Calculations on a Zn atom (neighbours O at 1.86, 1.88 and 1.91 Å; nearest metal Ga at 3.06 Å; 4.64 Å from the defect) at an O vacancy with two H 3.0 Å away (charge +1; as H2; the missing O was bonded to 1 Ga and 2 Zn; the metals nearest to the vacant site are Ga at 1.8 Å, Zn at 2.6 Å, Zn at 2.8 Å, In at 3.1 Å and Ga at 3.7 Å) in amorphous InGaZnO4 of low density (4.75 g/cm³) with LAK on r2SCAN geometries (remark: not checked against measurements; a learned potential made the glass; the structure isn't a minimum in HSE06; the isotropic part lacks core polarization; this form is never the stable one in HSE06) yield an isotropic part of the ⁶⁷Zn hyperfine interaction of 18.3 MHz, a principal value of A(⁶⁷Zn) with the smallest magnitude of 17.4 MHz, a zinc-67 principal hyperfine parameter A of intermediate magnitude of 18.1 MHz and a ⁶⁷Zn hyperfine principal value (largest in magnitude) of 19.5 MHz.
With LAK on r2SCAN geometries, we obtain for the metal with the most spin at an O vacancy (charge +1) in a-In–Ga–Zn–O with cation ratio In:Ga:Zn = 1:1:4 (remark: not checked against measurements; a learned potential made the glass; the isotropic part lacks core polarization; such forms are almost never the stable ones; most sites may ionize in a larger cell) an average Fermi contact coupling A_iso of ⁶⁷Zn over the 10 sites where that is Zn of 294 MHz, an isotropic ⁶⁷Zn hyperfine coupling, lowest of 10 sites where that is Zn of 219 MHz, an a_iso(⁶⁷Zn), max of 10 Zn sites of 441 MHz and an A_iso of ⁶⁷Zn, 1σ scatter over 10 sites where that is Zn of 76 MHz.
Calculations on a Zn atom (neighbours O at 1.94, 1.98, 2.13 and 2.14 Å; nearest metal Zn at 2.65 Å; 5.09 Å from the defect) at an O vacancy holding one H (charge 0; as H on metal; the missing O was bonded to 2 Ga and 1 Zn; nearest metals Ga at 1.9 Å, Ga at 2.0 Å, Zn at 3.4 Å, Ga at 3.7 Å and Ga at 3.7 Å) in amorphous GaZnO_x (Ga/Zn = 1/1) with r2SCAN (remark: not checked against measurements; a learned potential made the glass; the isotropic part lacks core polarization; this form is never the stable one in HSE06) yield an isotropic part of the ⁶⁷Zn hyperfine interaction of 108 MHz, a principal value of A(⁶⁷Zn) with the smallest magnitude of 100 MHz, a zinc-67 principal hyperfine parameter A of intermediate magnitude of 103 MHz and a ⁶⁷Zn hyperfine principal value (largest in magnitude) of 122 MHz.
With LAK on r2SCAN geometries, we obtain for a Zn atom (neighbours O at 1.92, 1.94, 1.99 and 2.05 Å; nearest metal Zn at 2.72 Å; 4.99 Å from the defect) at an O vacancy holding one H (charge 0; as H on metal; the missing O was bonded to 1 Ga and 3 Zn; nearest metals Ga at 1.7 Å, Zn at 2.0 Å, Zn at 2.8 Å, Zn at 3.1 Å and Ga at 3.5 Å) in amorphous GaZnO_x (Ga/Zn = 1/2) (remark: not checked against measurements; a learned potential made the glass; the structure isn't a minimum in HSE06; it may ionize in a larger cell; the isotropic part lacks core polarization; this form is never the stable one in HSE06) an isotropic part of the ⁶⁷Zn hyperfine interaction of 17.7 MHz, a principal value of A(⁶⁷Zn) with the smallest magnitude of 17.2 MHz, a zinc-67 principal hyperfine parameter A of intermediate magnitude of 17.4 MHz and a ⁶⁷Zn hyperfine principal value (largest in magnitude) of 18.5 MHz.
Calculations on a Zn atom (neighbours O at 1.88, 1.90 and 1.96 Å; nearest metal Zn at 2.58 Å; 2.14 Å from the defect) with the most spin in its sphere at an O vacancy holding one H (charge 0; as H on metal; the missing O was bonded to 1 In and 3 Zn; nearest metals Zn at 1.6 Å, In at 2.1 Å, Zn at 2.1 Å, Zn at 2.1 Å and Zn at 3.1 Å) in amorphous In-Zn oxide (In:Zn = 1:3) with HSE06 on r2SCAN geometries (remark: not checked against measurements; a learned potential made the glass; it may ionize in a larger cell; the isotropic part lacks core polarization; this form is never the stable one in HSE06) yield an isotropic part of the ⁶⁷Zn hyperfine interaction of 147 MHz, a principal value of A(⁶⁷Zn) with the smallest magnitude of 135 MHz, a zinc-67 principal hyperfine parameter A of intermediate magnitude of 138 MHz and a ⁶⁷Zn hyperfine principal value (largest in magnitude) of 166 MHz.